{"formula": "Al1 Hf1 Ni1 Pd1", "sg": "P-6m2", "case": "(11-20) surface plane, thickness t = 6.2 Å", "xc": "DFT (PBEsol)", "vacuum work function [eV]": 4.5}
{"formula": "Ir1 Rh3", "sg": "Pm-3m", "case": "(111) surface plane, thickness t = 8.8 Å", "xc": "DFT (PBEsol)", "vacuum work function [eV]": 5.4}
{"formula": "Cu9 Ni1 Pt2", "sg": "P-3m1", "case": "(0001) surface plane, thickness t = 18.8 Å", "xc": "r2SCAN meta-GGA", "vacuum work function [eV]": 5.0}
{"formula": "As2 Ir1 La1", "sg": "R-3m", "case": "(11-20) surface plane, thickness t = 10.2 Å", "xc": "HSE06 hybrid DFT", "vacuum work function [eV]": 3.8}